Relaxed structures from a DFT study of the etch step (*O)2SiF(OH) + HF(g) + NH3(g) → (*O)2SiF2 + H2O(g) + NH3(g) (HF replacing OH, with NH3 as the proton's relay) on amorphous SiO2 with 4.1 OH per nm²

They can include metastable forms and reference structures, such as a clean host or a free molecule. Learned potentials proposed many of the starting structures, and made any amorphous part.

A slab (F2H15NO59Si29), relaxed in r2SCAN+rVV10 with the first 34 atoms held:
106
Lattice="12.0481 0 0 -0.1842 12.0409 0 0 0 25" pbc="T T F"
H 6.495 8.504 6
H 1.397 2.37 6.221
H 5.891 4.253 6.189
H 11.44 11.547 6.235
O 0.269 11.591 6.618
O 0.771 2.226 6.933
O 8.161 3.645 7.092
H 10.633 4.226 7.212
Si 6.606 3.958 7.436
Si 6.571 8.685 7.449
Si 0.771 0.764 7.654
O 7.192 10.182 7.744
H 2.94 4.14 7.884
Si 9.444 3.98 8.027
O 5.941 2.668 8.148
O 7.549 7.546 8.092
O 5.076 8.57 8.086
O 2.237 0.405 8.21
O 6.488 5.182 8.481
O 9.145 0.083 8.704
O 11.695 0.874 8.784
O 9.067 5.368 8.81
O 3.884 10.753 8.875
O 9.703 2.679 8.951
Si 7.654 6.183 8.968
Si 7.948 10.878 9.001
Si 3.326 0.06 9.347
Si 10.2 1.178 9.301
Si 4.285 9.267 9.312
O 8.806 9.659 9.647
O 2.968 8.441 9.835
O 6.863 11.426 10.101
O 5.329 9.28 10.562
O 2.308 11.819 10.685
Si 3.011 4.296 9.332
O 2.992 5.891 9.474
O 4.471 1.167 9.662
Si 5.364 2.518 9.67
O 4.388 3.755 9.984
O 1.812 3.578 10.156
O 7.323 6.412 10.539
Si 2.838 7.024 10.584
O 6.524 2.629 10.82
O 10.346 1.088 10.9
Si 9.209 9.475 11.21
O 1.401 6.793 11.307
O 10.703 9.977 11.48
O 11.737 3.268 11.55
O 4.13 7.034 11.581
Si 1.305 3.306 11.674
O 9.004 7.962 11.711
Si 7.115 11.489 11.703
O 9.054 3.183 11.752
Si 10.46 2.355 11.913
Si 4.956 8.405 11.911
O 7.96 0.865 12.049
Si 7.626 2.441 11.999
Si 7.655 7.095 11.956
Si 2.012 0.279 12.144
O 8.192 10.366 12.097
O 1.956 1.911 12.223
O 0.336 11.779 12.367
O 6.408 8.004 12.482
O 1.703 4.568 12.643
O 5.873 11.323 12.727
Si 1.179 6.112 12.774
Si 11.446 10.551 12.797
O 3.979 9.263 12.861
O 7.941 6.082 13.184
O 0.267 9.301 13.335
O 2.771 11.622 13.268
O 10.707 1.815 13.4
O 11.725 6.109 13.4
O 7.199 2.773 13.536
O 1.973 7.162 13.741
O 10.363 11.181 13.847
Si 3.372 10.281 13.965
Si 1.178 8.45 14.379
Si 5.96 11.293 14.375
Si 10.388 0.651 14.479
H 8.052 10.512 14.585
Si 8.224 6.573 14.712
Si 7.478 1.817 14.841
O 9.723 7.152 14.806
O 6.275 0.75 14.941
O 8.818 0.901 14.853
Si 11.227 6.563 14.908
O 2.294 9.496 14.892
O 7.155 10.297 14.87
O 4.583 10.699 14.94
H 7.104 8.51 15.142
O 7.142 7.558 15.342
O 0.144 7.784 15.432
F 8.13 5.259 15.612
O 11.359 0.728 15.738
H 11.697 1.617 16.029
H 7.313 3.694 15.988
H 11.702 4.516 15.995
O 11.181 5.359 15.955
O 7.498 2.763 16.161
F 11.981 3.052 16.522
H 9.058 3.048 17.192
H 10.852 3.191 17.187
H 9.799 4.493 17.507
N 9.858 3.489 17.664
H 9.831 3.284 18.655

A slab (F2H15NO59Si29), relaxed in r2SCAN+rVV10 with the first 34 atoms held:
106
Lattice="12.0481 0 0 -0.1842 12.0409 0 0 0 25" pbc="T T F"
H 6.495 8.504 6
H 1.397 2.37 6.221
H 5.891 4.253 6.189
H 11.44 11.547 6.235
O 0.269 11.591 6.618
O 0.771 2.226 6.933
O 8.161 3.645 7.092
H 10.633 4.226 7.212
Si 6.606 3.958 7.436
Si 6.571 8.685 7.449
Si 0.771 0.764 7.654
O 7.192 10.182 7.744
H 2.94 4.14 7.884
Si 9.444 3.98 8.027
O 5.941 2.668 8.148
O 7.549 7.546 8.092
O 5.076 8.57 8.086
O 2.237 0.405 8.21
O 6.488 5.182 8.481
O 9.145 0.083 8.704
O 11.695 0.874 8.784
O 9.067 5.368 8.81
O 3.884 10.753 8.875
O 9.703 2.679 8.951
Si 7.654 6.183 8.968
Si 7.948 10.878 9.001
Si 3.326 0.06 9.347
Si 10.2 1.178 9.301
Si 4.285 9.267 9.312
O 8.806 9.659 9.647
O 2.968 8.441 9.835
O 6.863 11.426 10.101
O 5.329 9.28 10.562
O 2.308 11.819 10.685
Si 3.018 4.297 9.328
O 3.051 5.892 9.461
O 4.473 1.161 9.656
Si 5.365 2.509 9.663
O 4.378 3.735 10.004
O 1.797 3.609 10.143
O 7.298 6.457 10.517
Si 2.851 7.021 10.567
O 6.529 2.625 10.796
O 10.343 1.097 10.902
O 1.398 6.768 11.24
Si 9.183 9.476 11.223
O 11.726 3.277 11.545
O 10.657 10.025 11.506
O 4.124 7.033 11.599
Si 1.288 3.312 11.655
O 8.995 7.962 11.735
Si 7.085 11.49 11.709
O 9.039 3.172 11.775
Si 10.451 2.358 11.926
Si 4.966 8.417 11.925
Si 7.609 2.431 11.997
Si 7.658 7.071 11.963
Si 1.998 0.286 12.137
O 7.95 0.859 12.057
O 8.145 10.347 12.106
O 1.971 1.931 12.204
O 0.306 11.83 12.344
O 6.392 7.947 12.52
O 1.708 4.58 12.628
Si 1.143 6.131 12.717
O 5.828 11.325 12.704
Si 11.399 10.626 12.812
O 3.97 9.264 12.86
O 7.941 5.913 13.033
H 5.236 3.945 13.18
H 4.641 5.491 13.175
O 11.683 6.135 13.289
O 0.225 9.378 13.35
O 2.732 11.616 13.264
O 10.734 1.837 13.413
O 7.047 2.811 13.47
H 3.635 4.242 13.52
N 4.586 4.583 13.635
O 1.926 7.19 13.681
O 10.334 11.281 13.864
Si 3.355 10.283 13.97
Si 1.13 8.474 14.352
H 7.935 10.309 14.353
Si 5.929 11.33 14.369
Si 10.257 0.737 14.501
F 9.154 4.359 14.64
Si 8.466 5.803 14.574
O 8.718 1.087 14.831
H 4.902 4.618 14.769
O 9.691 6.838 14.817
O 6.159 0.815 14.862
Si 7.327 1.932 14.866
Si 11.263 6.489 14.86
O 2.271 9.484 14.877
O 7.141 10.408 14.884
O 4.548 10.729 14.936
O 0.082 7.777 15.368
O 7.355 6.077 15.657
O 11.175 0.852 15.823
H 11.132 4.46 15.762
O 11.652 5.264 15.835
H 6.541 5.529 15.815
F 5.343 4.584 15.94
O 7.274 2.857 16.156
H 6.504 3.467 16.236
H 10.773 1.122 16.65

A slab (F2H15NO59Si29), relaxed in r2SCAN+rVV10 with the first 34 atoms held:
106
Lattice="12.0481 0 0 -0.1842 12.0409 0 0 0 25" pbc="T T F"
H 6.495 8.504 6
H 1.397 2.37 6.221
H 5.891 4.253 6.189
H 11.44 11.547 6.235
O 0.269 11.591 6.618
O 0.771 2.226 6.933
O 8.161 3.645 7.092
H 10.633 4.226 7.212
Si 6.606 3.958 7.436
Si 6.571 8.685 7.449
Si 0.771 0.764 7.654
O 7.192 10.182 7.744
H 2.94 4.14 7.884
Si 9.444 3.98 8.027
O 5.941 2.668 8.148
O 7.549 7.546 8.092
O 5.076 8.57 8.086
O 2.237 0.405 8.21
O 6.488 5.182 8.481
O 9.145 0.083 8.704
O 11.695 0.874 8.784
O 9.067 5.368 8.81
O 3.884 10.753 8.875
O 9.703 2.679 8.951
Si 7.654 6.183 8.968
Si 7.948 10.878 9.001
Si 3.326 0.06 9.347
Si 10.2 1.178 9.301
Si 4.285 9.267 9.312
O 8.806 9.659 9.647
O 2.968 8.441 9.835
O 6.863 11.426 10.101
O 5.329 9.28 10.562
O 2.308 11.819 10.685
Si 3.019 4.298 9.327
O 3.053 5.893 9.46
O 4.473 1.161 9.656
Si 5.365 2.509 9.663
O 4.378 3.735 10.004
O 1.797 3.61 10.14
O 7.298 6.457 10.517
Si 2.851 7.021 10.567
O 6.527 2.625 10.799
O 10.343 1.097 10.902
O 1.397 6.768 11.236
Si 9.182 9.476 11.223
O 11.724 3.279 11.537
O 10.655 10.027 11.508
O 4.123 7.032 11.599
Si 1.286 3.313 11.651
O 8.995 7.962 11.735
Si 7.085 11.49 11.709
O 9.038 3.172 11.774
Si 10.45 2.361 11.922
Si 4.966 8.416 11.925
Si 7.608 2.43 11.999
Si 7.658 7.07 11.964
Si 1.997 0.288 12.136
O 7.952 0.859 12.054
O 8.142 10.345 12.107
O 1.97 1.933 12.203
O 0.306 11.831 12.343
O 6.392 7.947 12.519
O 1.701 4.581 12.626
Si 1.139 6.133 12.713
O 5.828 11.327 12.705
Si 11.398 10.628 12.813
O 3.971 9.265 12.859
O 7.942 5.913 13.034
H 5.191 3.897 13.183
H 4.62 5.45 13.175
O 11.679 6.139 13.285
O 2.732 11.619 13.264
O 10.739 1.841 13.409
O 0.223 9.38 13.351
O 7.048 2.806 13.473
H 3.604 4.22 13.554
N 4.562 4.549 13.646
O 1.923 7.192 13.676
O 10.334 11.285 13.866
Si 3.355 10.284 13.969
H 7.916 10.278 14.326
Si 1.129 8.474 14.351
Si 5.929 11.329 14.37
Si 10.261 0.745 14.498
F 9.161 4.351 14.629
Si 8.47 5.793 14.573
O 8.72 1.078 14.827
H 4.9 4.593 14.776
O 9.692 6.829 14.824
O 6.161 0.812 14.869
Si 7.332 1.927 14.868
Si 11.266 6.484 14.86
O 2.27 9.484 14.875
O 7.144 10.408 14.882
O 4.546 10.73 14.936
O 0.08 7.776 15.367
O 7.359 6.059 15.659
O 11.188 0.909 15.809
H 11.165 4.446 15.759
O 11.67 5.26 15.829
H 6.543 5.514 15.813
F 5.347 4.569 15.94
O 7.285 2.851 16.16
H 6.513 3.458 16.242
H 10.776 0.941 16.673

A slab (F2H15NO59Si29), relaxed in r2SCAN+rVV10 with the first 34 atoms held:
106
Lattice="12.0481 0 0 -0.1842 12.0409 0 0 0 25" pbc="T T F"
H 6.495 8.504 6
H 1.397 2.37 6.221
H 5.891 4.253 6.189
H 11.44 11.547 6.235
O 0.269 11.591 6.618
O 0.771 2.226 6.933
O 8.161 3.645 7.092
H 10.633 4.226 7.212
Si 6.606 3.958 7.436
Si 6.571 8.685 7.449
Si 0.771 0.764 7.654
O 7.192 10.182 7.744
H 2.94 4.14 7.884
Si 9.444 3.98 8.027
O 5.941 2.668 8.148
O 7.549 7.546 8.092
O 5.076 8.57 8.086
O 2.237 0.405 8.21
O 6.488 5.182 8.481
O 9.145 0.083 8.704
O 11.695 0.874 8.784
O 9.067 5.368 8.81
O 3.884 10.753 8.875
O 9.703 2.679 8.951
Si 7.654 6.183 8.968
Si 7.948 10.878 9.001
Si 3.326 0.06 9.347
Si 10.2 1.178 9.301
Si 4.285 9.267 9.312
O 8.806 9.659 9.647
O 2.968 8.441 9.835
O 6.863 11.426 10.101
O 5.329 9.28 10.562
O 2.308 11.819 10.685
Si 3.01 4.3 9.334
O 2.996 5.895 9.486
O 4.471 1.165 9.659
Si 5.362 2.517 9.666
O 4.385 3.752 9.985
O 1.804 3.593 10.154
O 7.304 6.464 10.516
Si 2.839 7.03 10.595
O 6.533 2.624 10.8
O 10.35 1.098 10.9
Si 9.199 9.485 11.213
O 1.407 6.802 11.328
O 10.685 10.013 11.462
O 11.742 3.282 11.564
O 4.128 7.044 11.596
Si 1.311 3.32 11.678
O 9.01 7.972 11.737
Si 7.102 11.496 11.706
O 9.053 3.182 11.756
Si 10.466 2.361 11.92
Si 7.666 7.093 11.946
Si 4.969 8.408 11.924
Si 7.623 2.439 11.988
Si 2.007 0.297 12.136
O 7.965 0.865 12.052
O 8.164 10.355 12.1
O 1.977 1.93 12.215
O 0.315 11.838 12.343
O 6.406 7.951 12.527
O 1.728 4.578 12.648
O 5.861 11.342 12.729
Si 1.188 6.115 12.794
Si 11.43 10.605 12.769
O 4.002 9.269 12.883
O 7.986 5.935 13.021
O 0.296 9.369 13.265
O 2.754 11.627 13.257
O 10.723 1.815 13.4
O 11.74 6.074 13.435
O 7.142 2.791 13.502
O 1.939 7.191 13.772
O 10.332 11.207 13.82
Si 3.372 10.303 13.968
Si 1.144 8.512 14.35
H 7.99 10.352 14.444
Si 5.962 11.31 14.385
Si 10.356 0.668 14.482
Si 8.595 5.703 14.483
F 9.302 4.288 14.562
Si 7.438 1.872 14.836
O 6.26 0.779 14.936
O 8.808 1.008 14.875
O 9.704 6.795 14.885
O 2.281 9.523 14.886
O 7.135 10.321 14.886
O 4.565 10.744 14.948
Si 11.318 6.526 14.971
O 0.032 7.917 15.367
O 7.407 5.591 15.599
H 6.703 6.245 15.578
O 11.335 0.682 15.741
H 7.116 3.772 15.961
H 11.614 1.568 16.083
O 7.389 2.855 16.133
H 11.808 4.5 16.098
O 11.662 5.48 16.118
F 11.801 3.029 16.571
H 8.886 3.214 17.141
H 10.696 3.244 17.178
N 9.698 3.547 17.683
H 9.682 4.563 17.711
H 9.641 3.189 18.629

A slab (F2H15NO59Si29), relaxed in r2SCAN+rVV10 with the first 34 atoms held:
106
Lattice="12.0481 0 0 -0.1842 12.0409 0 0 0 25" pbc="T T F"
H 6.495 8.504 6
H 1.397 2.37 6.221
H 5.891 4.253 6.189
H 11.44 11.547 6.235
O 0.269 11.591 6.618
O 0.771 2.226 6.933
O 8.161 3.645 7.092
H 10.633 4.226 7.212
Si 6.606 3.958 7.436
Si 6.571 8.685 7.449
Si 0.771 0.764 7.654
O 7.192 10.182 7.744
H 2.94 4.14 7.884
Si 9.444 3.98 8.027
O 5.941 2.668 8.148
O 7.549 7.546 8.092
O 5.076 8.57 8.086
O 2.237 0.405 8.21
O 6.488 5.182 8.481
O 9.145 0.083 8.704
O 11.695 0.874 8.784
O 9.067 5.368 8.81
O 3.884 10.753 8.875
O 9.703 2.679 8.951
Si 7.654 6.183 8.968
Si 7.948 10.878 9.001
Si 3.326 0.06 9.347
Si 10.2 1.178 9.301
Si 4.285 9.267 9.312
O 8.806 9.659 9.647
O 2.968 8.441 9.835
O 6.863 11.426 10.101
O 5.329 9.28 10.562
O 2.308 11.819 10.685
Si 3.009 4.301 9.331
O 3.004 5.895 9.474
O 4.471 1.164 9.658
Si 5.358 2.517 9.662
O 4.381 3.75 9.986
O 1.801 3.594 10.149
O 7.317 6.458 10.522
Si 2.841 7.026 10.586
O 6.531 2.622 10.791
O 10.341 1.097 10.901
Si 9.196 9.49 11.217
O 1.404 6.798 11.303
O 10.672 10.034 11.482
O 11.737 3.278 11.553
O 4.13 7.038 11.588
O 9.043 3.184 11.748
Si 1.306 3.321 11.672
O 9.012 7.978 11.742
Si 7.094 11.498 11.705
Si 10.457 2.367 11.913
Si 4.97 8.401 11.921
Si 7.613 2.444 11.982
Si 7.675 7.089 11.955
Si 2.005 0.297 12.135
O 7.951 0.868 12.062
O 8.157 10.358 12.105
O 1.974 1.931 12.211
O 0.311 11.844 12.351
O 6.407 7.944 12.525
O 1.715 4.581 12.638
O 5.846 11.334 12.717
Si 1.173 6.12 12.772
Si 11.421 10.62 12.791
O 4.001 9.26 12.881
O 8.008 5.944 13.039
O 0.269 9.378 13.297
O 2.748 11.619 13.255
O 10.709 1.829 13.398
O 11.718 6.107 13.389
O 7.114 2.808 13.487
O 1.933 7.195 13.744
O 10.338 11.237 13.853
Si 3.363 10.29 13.964
Si 1.133 8.497 14.352
H 7.949 10.312 14.362
Si 5.944 11.31 14.372
Si 10.321 0.703 14.486
F 9.295 4.215 14.515
Si 8.61 5.641 14.494
Si 7.388 1.892 14.822
O 6.226 0.782 14.913
O 8.771 1.036 14.874
O 2.274 9.51 14.884
O 7.138 10.348 14.88
O 4.554 10.739 14.944
Si 11.354 6.467 14.972
O 9.733 6.692 14.957
O 0.043 7.875 15.373
H 6.655 6.1 15.525
O 7.408 5.508 15.59
O 11.263 0.767 15.782
H 7.203 3.792 16.013
O 11.877 5.39 16.007
O 7.286 2.829 16.144
H 11.42 1.671 16.152
H 11.552 4.489 16.247
F 11.218 3.092 16.858
H 8.473 2.329 17.433
H 10.229 2.604 17.478
H 9.477 1.042 17.746
N 9.324 2.029 17.932
H 9.224 2.174 18.929
